Calculated properties

r2SCAN meta-GGA gives BaScO(BO3) (P-6) a bulk modulus B of 103 GPa.
r2SCAN meta-GGA gives RbOCN (P4/mmm) a magnetization M of 0.00 μ_B/atom.
HSE06, on the structure from r2SCAN+rVV10, of the electrons alone, at long wavelengths gives SrSnN2 (R-3m) a birefringence Δn calculated with HSE06 of 0.210 and a refractive index from the HSE06 hybrid functional of 2.594.
r2SCAN meta-GGA gives Li2Pt2B (Pbam) a magnetization M of 0.00 μ_B/atom.
r2SCAN+rVV10 predicts that RbI3 (Pnma) has a magnetization M of 0.00 μ_B/atom.
r2SCAN meta-GGA gives MoTe2O7 (P2_1/c) an electronic dielectric constant of 4.39, a wavenumber of the softest optical phonon of 40 cm⁻¹, a highest zone-centre vibrational frequency including the LO shift of 949 cm⁻¹, a refractive index for light polarised along the slowest principal axis of 2.18 and a maximum principal value of the molybdenum Born effective charge tensor of 6.46 e.
r2SCAN meta-GGA gives DyIr3Be2 (P6/mmm) a theoretical density of 14.63 g/cc and a DOS at E_F of 0.548 per eV per atom.
r2SCAN meta-GGA predicts that K2Si4O9 (C2) has an enthalpy of formation of -2.84 eV/atom. Measurements on K2Si4O9 (triclinic, P-1) find a formation enthalpy of -4315.8 kJ/mol (298 K).
r2SCAN meta-GGA gives Nb3S4 (P6_3/m) an enthalpy of formation of -1.30 eV/atom.
r2SCAN+rVV10 predicts that PdIBr (P2_1/c) has a cell volume per atom of 28.8 Å³ per atom.
r2SCAN+rVV10 predicts that TiTe (P6_3/mmc) has a solar absorptivity of a planar surface of 58 %, a plasmonic figure of merit −ε′/ε″ at 633 nm of 0.00, a reflectivity at 633 nm of 35 %, a luminous transmittance in daylight (10 nm film) of 45 % and a reflectivity difference ΔR between polarisations at λ = 633 nm of 4 points.
r2SCAN meta-GGA gives K2PtF6 (P-3m1) an electronic dielectric constant of 2.36, a min. optical phonon freq. (Γ point) of 53 cm⁻¹ and a highest zone-centre vibrational frequency including the LO shift of 614 cm⁻¹.